{"formula": "Zr₅Sn₃Se", "sg": "P6₃/mcm", "case": "r2SCAN lattice parameters and atomic positions", "xc": "DFT-PBEsol", "ρλ along the a axis at constant λ [×10⁻¹⁶ Ω m²]": 45.6, "ρ₀λ product along c (constant mean free path approximation) [×10⁻¹⁶ Ω m²]": 21.4, "ρλ product (constant mean free path, from the direction-averaged conductivity) [×10⁻¹⁶ Ω m²]": 33.1}
{"formula": "Lu₄Ru₇Ge₆", "sg": "Im3̄m", "case": "r2SCAN lattice parameters and atomic positions", "xc": "r²SCAN+SOC", "ρλ at constant λ [×10⁻¹⁶ Ω m²]": 28.8}
{"formula": "SrIn4", "sg": "I4/mmm", "case": "r2SCAN structure", "xc": "DFT-PBEsol", "ρλ along the a axis at constant λ [×10⁻¹⁶ Ω m²]": 22.0, "ρ₀λ product along c (constant mean free path approximation) [×10⁻¹⁶ Ω m²]": 50.4, "ρλ product (constant mean free path, from the direction-averaged conductivity) [×10⁻¹⁶ Ω m²]": 27.1}
{"formula": "D022 VNi₃", "case": "r2SCAN lattice parameters and atomic positions", "xc": "DFT-PBEsol", "ρλ along the a axis at constant λ [×10⁻¹⁶ Ω m²]": 11.9, "ρ₀λ product along c (constant mean free path approximation) [×10⁻¹⁶ Ω m²]": 11.4, "ρλ product (constant mean free path, from the direction-averaged conductivity) [×10⁻¹⁶ Ω m²]": 11.7}
{"formula": "skutterudite-type NiP₃", "case": "r2SCAN lattice parameters and atomic positions", "xc": "LAK", "ρλ at constant λ [×10⁻¹⁶ Ω m²]": 21.9}
{"formula": "Al₂NiSc", "sg": "Cmcm", "xc": "DFT-PBEsol", "remark": "not checked against measurements", "ρλ along the a axis at constant λ [×10⁻¹⁶ Ω m²]": 11.5, "ρ₀λ product along b (constant mean free path approximation) [×10⁻¹⁶ Ω m²]": 16.1, "ρ₀λ product along c (constant mean free path approximation) [×10⁻¹⁶ Ω m²]": 23.9, "product of bulk resistivity and electron mean free path, averaged over current directions, with constant mean free path [×10⁻¹⁶ Ω m²]": 15.7}
{"formula": "ScSn₂", "sg": "I4₁/amd", "case": "r2SCAN lattice parameters and atomic positions", "xc": "DFT-HSE06", "ρλ along the a axis at constant λ [×10⁻¹⁶ Ω m²]": 13.1, "ρ₀λ product along c (constant mean free path approximation) [×10⁻¹⁶ Ω m²]": 33.1, "ρλ product (constant mean free path, from the direction-averaged conductivity) [×10⁻¹⁶ Ω m²]": 16.4}
{"formula": "La₃Ta₂N₆", "sg": "I4/mmm", "case": "r2SCAN lattice parameters and atomic positions", "xc": "DFT-PBEsol", "ρλ along the a axis at constant λ [×10⁻¹⁶ Ω m²]": 24.7, "ρ₀λ product along c (constant mean free path approximation) [×10⁻¹⁶ Ω m²]": 327, "ρλ product (constant mean free path, from the direction-averaged conductivity) [×10⁻¹⁶ Ω m²]": 35.7}
{"formula": "rocksalt TiN", "sg": "Fm3̄m", "xc": "DFT-HSE06", "remark": "not checked against measurements", "ρλ at constant λ [×10⁻¹⁶ Ω m²]": 5.97}
{"formula": "CuBe2", "sg": "Fd-3m", "xc": "DFT-r2SCAN", "remark": "not checked against measurements", "ρλ at constant λ [×10⁻¹⁶ Ω m²]": 13.3}
{"formula": "Pt5InAs", "sg": "P4/mmm", "case": "r2SCAN structure", "xc": "LAK", "ρλ along the a axis at constant λ [×10⁻¹⁶ Ω m²]": 47.1, "ρ₀λ product along c (constant mean free path approximation) [×10⁻¹⁶ Ω m²]": 31.5, "ρλ product (constant mean free path, from the direction-averaged conductivity) [×10⁻¹⁶ Ω m²]": 40.4}
{"formula": "TiAl3-type TaNi₃", "xc": "r²SCAN+SOC", "remark": "not checked against measurements", "ρλ along the a axis at constant λ [×10⁻¹⁶ Ω m²]": 12.7, "ρ₀λ product along c (constant mean free path approximation) [×10⁻¹⁶ Ω m²]": 15.1, "product of bulk resistivity and electron mean free path, averaged over current directions, with constant mean free path [×10⁻¹⁶ Ω m²]": 13.4}
{"formula": "ScGe", "sg": "Cmcm", "xc": "r²SCAN+SOC", "remark": "not checked against measurements", "ρλ along the a axis at constant λ [×10⁻¹⁶ Ω m²]": 50.4, "ρ₀λ product along b (constant mean free path approximation) [×10⁻¹⁶ Ω m²]": 29.5, "ρ₀λ product along c (constant mean free path approximation) [×10⁻¹⁶ Ω m²]": 7.41, "product of bulk resistivity and electron mean free path, averaged over current directions, with constant mean free path [×10⁻¹⁶ Ω m²]": 15.9}
{"formula": "B20 RhSi", "sg": "P2₁3", "xc": "RPBE", "remark": "not checked against measurements", "ρλ at constant λ [×10⁻¹⁶ Ω m²]": 72.5}
{"formula": "Li₃Ga₂", "sg": "R3̄m", "case": "r2SCAN lattice parameters and atomic positions", "xc": "r²SCAN+SOC", "ρλ along the a axis at constant λ [×10⁻¹⁶ Ω m²]": 14.6, "ρ₀λ product along c (constant mean free path approximation) [×10⁻¹⁶ Ω m²]": 18.1, "ρλ product (constant mean free path, from the direction-averaged conductivity) [×10⁻¹⁶ Ω m²]": 15.6}
{"formula": "Zr5Al4", "sg": "P63/mcm", "case": "r2SCAN structure", "xc": "LAK", "ρλ along the a axis at constant λ [×10⁻¹⁶ Ω m²]": 30.3, "ρ₀λ product along c (constant mean free path approximation) [×10⁻¹⁶ Ω m²]": 11.6, "ρλ product (constant mean free path, from the direction-averaged conductivity) [×10⁻¹⁶ Ω m²]": 19.7}
{"formula": "Heusler Pd₂ScAl", "case": "r2SCAN lattice parameters and atomic positions", "xc": "LAK", "remark": "the lattice has imaginary phonons at 295 K in one or more functionals", "ρλ at constant λ [×10⁻¹⁶ Ω m²]": 9.58}
{"formula": "Ni₅Al₃", "sg": "Cmmm", "case": "a < b setting", "xc": "LAK", "remark": "not checked against measurements", "ρλ along the a axis at constant λ [×10⁻¹⁶ Ω m²]": 10.2, "ρ₀λ product along b (constant mean free path approximation) [×10⁻¹⁶ Ω m²]": 20.3, "ρ₀λ product along c (constant mean free path approximation) [×10⁻¹⁶ Ω m²]": 11.4, "product of bulk resistivity and electron mean free path, averaged over current directions, with constant mean free path [×10⁻¹⁶ Ω m²]": 12.8}
{"formula": "Rb₂LaNb₂O₇", "sg": "Cmcm", "case": "structure relaxed with r2SCAN, axes chosen so that a > b > c", "xc": "r²SCAN+SOC", "ρλ along the a axis at constant λ [×10⁻¹⁶ Ω m²]": 363000, "ρ₀λ product along b (constant mean free path approximation) [×10⁻¹⁶ Ω m²]": 33.7, "ρ₀λ product along c (constant mean free path approximation) [×10⁻¹⁶ Ω m²]": 32.1, "ρλ product (constant mean free path, from the direction-averaged conductivity) [×10⁻¹⁶ Ω m²]": 49.3}
{"formula": "HfRuSi", "sg": "P6̄2m", "case": "r2SCAN lattice parameters and atomic positions", "xc": "DFT-r2SCAN", "ρλ along the a axis at constant λ [×10⁻¹⁶ Ω m²]": 44.4, "ρ₀λ product along c (constant mean free path approximation) [×10⁻¹⁶ Ω m²]": 6.67, "ρλ product (constant mean free path, from the direction-averaged conductivity) [×10⁻¹⁶ Ω m²]": 15.4}
{"formula": "A15 V₃As", "case": "r2SCAN lattice parameters and atomic positions", "xc": "DFT-HSE06", "remark": "this method found a gap on its coarse mesh, which may be false", "ρλ at constant λ [×10⁻¹⁶ Ω m²]": 36.4}
{"formula": "delta-TaN", "case": "r2SCAN lattice parameters and atomic positions", "xc": "DFT-PBEsol", "remark": "the lattice has imaginary phonons at 295 K in one or more functionals", "ρλ at constant λ [×10⁻¹⁶ Ω m²]": 4.63}
{"formula": "Nb₅Si₃B", "sg": "P6₃/mcm", "case": "r2SCAN lattice parameters and atomic positions", "xc": "DFT-r2SCAN", "ρλ along the a axis at constant λ [×10⁻¹⁶ Ω m²]": 17.5, "ρ₀λ product along c (constant mean free path approximation) [×10⁻¹⁶ Ω m²]": 14.3, "ρλ product (constant mean free path, from the direction-averaged conductivity) [×10⁻¹⁶ Ω m²]": 16.3}
{"formula": "Ta₃AlC₂", "sg": "P6₃/mmc", "xc": "DFT-PBEsol", "remark": "not checked against measurements", "ρλ along the a axis at constant λ [×10⁻¹⁶ Ω m²]": 64.2, "ρ₀λ product along c (constant mean free path approximation) [×10⁻¹⁶ Ω m²]": 83.3, "product of bulk resistivity and electron mean free path, averaged over current directions, with constant mean free path [×10⁻¹⁶ Ω m²]": 69.5}
{"formula": "rock-salt LuS", "sg": "Fm-3m", "case": "r2SCAN structure", "xc": "r²SCAN+SOC", "ρλ at constant λ [×10⁻¹⁶ Ω m²]": 9.50}
{"formula": "YPd₂Ga", "sg": "Pnma", "case": "structure relaxed with r2SCAN, axes chosen so that a > b > c", "xc": "DFT-PBEsol", "ρλ along the a axis at constant λ [×10⁻¹⁶ Ω m²]": 21.1, "ρ₀λ product along b (constant mean free path approximation) [×10⁻¹⁶ Ω m²]": 11.5, "ρ₀λ product along c (constant mean free path approximation) [×10⁻¹⁶ Ω m²]": 22.3, "ρλ product (constant mean free path, from the direction-averaged conductivity) [×10⁻¹⁶ Ω m²]": 16.7}
{"formula": "InTaS₂", "sg": "P6̄m2", "case": "r2SCAN lattice parameters and atomic positions", "xc": "DFT-r2SCAN", "ρλ along the a axis at constant λ [×10⁻¹⁶ Ω m²]": 17.9, "ρ₀λ product along c (constant mean free path approximation) [×10⁻¹⁶ Ω m²]": 36.9, "ρλ product (constant mean free path, from the direction-averaged conductivity) [×10⁻¹⁶ Ω m²]": 21.6}
{"formula": "L21 Cu₂ScAl", "xc": "r²SCAN+SOC", "remark": "not checked against measurements", "ρλ at constant λ [×10⁻¹⁶ Ω m²]": 12.4}
{"formula": "YNi₂Si₂", "sg": "I4/mmm", "case": "r2SCAN lattice parameters and atomic positions", "xc": "LAK", "ρλ along the a axis at constant λ [×10⁻¹⁶ Ω m²]": 11.7, "ρ₀λ product along c (constant mean free path approximation) [×10⁻¹⁶ Ω m²]": 8.61, "ρλ product (constant mean free path, from the direction-averaged conductivity) [×10⁻¹⁶ Ω m²]": 10.4}
{"formula": "B2 MgRh", "xc": "r²SCAN+SOC", "remark": "not checked against measurements", "ρλ at constant λ [×10⁻¹⁶ Ω m²]": 7.77}
{"formula": "Rb₃Cu₈Se₆", "sg": "C2/m", "case": "r2SCAN-relaxed structure, b < c < a", "xc": "r²SCAN+SOC", "ρλ product (constant mean free path, from the direction-averaged conductivity) [×10⁻¹⁶ Ω m²]": 57.1}
{"formula": "TaReSi", "sg": "Ima2", "case": "r2SCAN structure, axes c < a < b", "xc": "r²SCAN+SOC", "ρλ along the a axis at constant λ [×10⁻¹⁶ Ω m²]": 40.1, "ρ₀λ product along b (constant mean free path approximation) [×10⁻¹⁶ Ω m²]": 41.8, "ρ₀λ product along c (constant mean free path approximation) [×10⁻¹⁶ Ω m²]": 55.9, "ρλ product (constant mean free path, from the direction-averaged conductivity) [×10⁻¹⁶ Ω m²]": 44.9}